{"compound": "monoclinic Zr4Pt4SnGeSi2", "space_group": "Pm", "system": "under uniaxial strain of +2.4% in the [001] direction", "method": "evGW@r2SCAN", "calculated bandgap [eV]": 1.45}
{"compound": "tetragonal InBiSe2", "space_group": "P4/mmm", "method": "HSE06", "calculated bandgap [eV]": 0.00}
{"compound": "trigonal GeSn3S5Te3", "space_group": "P3m1", "method": "rev-vdW-DF2", "calculated bandgap [eV]": 0.00}
{"compound": "rhombohedral Zr2WTi2C5", "space_group": "R3m", "system": "under uniaxial strain of -1% in the [0001] direction", "method": "r2SCAN", "calculated bandgap [eV]": 0.00}
{"compound": "CeRuSbO", "space_group": "P4/nmm", "system": "on the lattice of CeRuAsO", "method": "PBEsol", "calculated bandgap [eV]": 0.00}
{"compound": "rhombohedral C3I3N3", "space_group": "R-3c", "method": "DD-r2SCANH", "calculated bandgap [eV]": 5.07}
{"compound": "tetragonal Pb2HfNbO6", "space_group": "I4mm", "method": "HSE12s+SOC", "calculated bandgap [eV]": 0.00}
{"compound": "LaBiS", "space_group": "P4/nmm", "system": "-2.4% biaxial strain in the (001) plane", "method": "HSEsol", "calculated bandgap [eV]": 0.00}
{"compound": "gamma-WO3", "method": "GW (G₀W₀@r2SCAN)", "calculated bandgap [eV]": 2.70, "expt.": "band gap = 2.75 eV (crystalline)"}
{"compound": "HfZrTi2S4Se4", "space_group": "C2/m", "system": "at 3 GPa", "method": "HISS", "calculated bandgap [eV]": 0.59}
{"compound": "trigonal Zr2CuAsP", "space_group": "P3m1", "system": "under 5 GPa pressure", "method": "HSE06", "calculated bandgap [eV]": 0.00}
{"compound": "tetragonal Pb2MgNSb", "space_group": "P4/mmm", "method": "HSE06", "calculated bandgap [eV]": 0.00}